Calculated properties

Compound, System, Method, Remark, Result
gas-phase ion-pair formation e⁻ + Cu(nacnac)(NH3) → Cu(NH3)⁻ (as loosely held pieces) + nacnac⁺ (rearranged) + e⁻, "nacnac: N,N'-dimethyl-2,4-pentanediiminato", ωB97M-V//ωB97X-D3(BJ), not checked against measurements, thermochemical threshold energy at 0 K 7.31 eV
a-InGaZnO (In:Ga:Zn = 4:1:1), "In atom (bonded to 5 O; 3.02 Å from the defect) at interstitial H (charge +1; as a hydroxyl; nearest metals Ga at 2.7 Å, In at 2.7 Å, In at 2.8 Å, In at 2.9 Å and In at 3.0 Å)", LAK on r2SCAN geometries, "such values missed their lab check, which had only other elements; a learned potential made the glass; includes a lasting rearrangement of the glass", quadrupole coupling C_Q of ¹¹⁵In 221 MHz
Ba- and O-deficient BaZrO3 perovskite (1 V_Ba and 1 V_O in 8 formula units), "most favourable arrangement found, vanishing stress tensor, Amm2", r2SCAN+rVV10, not checked against measurements, calculated band gap 2.92 eV
the reaction CH3CH(CH3)OH* → CH3CH(CH2)OH* + H* on Ir(111) precovered with 1.9 (EtCp) per nm², 1.61 nm² cell, r2SCAN+rVV10//rev-vdW-DF2, the same calculation in rev-vdW-DF2 missed its lab check on clean surfaces' barriers, activation barrier from the adsorbed reactant 0.77 eV
transition state of the gas-phase ligand exchange Ir(Me-amd)(CO)2 + Zn(C2H5)2 → Ir(C2H5)(CO)2 + Zn(Me-amd)(C2H5), "singlet path; Me-amd: N,N'-dimethylacetamidinate", ωB97X-D3(BJ), -, Zn-N distance (forming bond) 3.17 Å; Zn-N Mayer bond order (forming bond) 0.03
OH⁻-mediated Ge–Si bond scission in the SiGe model cluster GeH2(SiH3)-SiH3 in water, "no further explicit solvent waters, etchant at 1 M, direct pathway, no adduct", B3LYP-D4/C-PCM, this method missed its lab check; with so few waters the barrier may be far off; ωB97M-V's barriers for Ge and SiGe are far above those from measured etch rates, Gibbs energy rise at 25 °C (between the two points that set ωB97M-V's barrier) 77.5 kJ/mol
complex of Zn(C2H4)(C2H5) with NH3 produced in the gas-phase abstraction reaction between Zn(C2H5)2 and NH2, total electron spin 1/2, ωB97X-D3(BJ), -, entropy at 298 K and 1 bar relative to the separated reactants -128.8 J/(mol K); Zn-N distance (additional bond between the two reactants) 2.24 Å; Zn-N Mayer bond order (additional bond between the two reactants) 0.27; total Hirshfeld charge on the first reactant's atoms -0.06 e; net spin population on the first reactant's atoms 0.99
amorphous Ga-Zn oxide (Ga:Zn = 1:2), "Ga atom (bonded to 4 O; 3.05 Å from the defect) at an O vacancy with one H 3.9 Å away (charge -1; as H on metal; the missing O was bonded to 1 Ga and 3 Zn; the metals nearest to the vacant site are Zn at 1.5 Å, Zn at 1.6 Å, Zn at 1.8 Å, Zn at 2.0 Å and Zn at 3.3 Å)", LAK on r2SCAN geometries, "such values missed their lab check; a learned potential made the glass; metals trap two of the electrons, and in HSE06 such forms are almost never as stable as charge +1", quadrupole coupling C_Q of ⁷¹Ga 17.4 MHz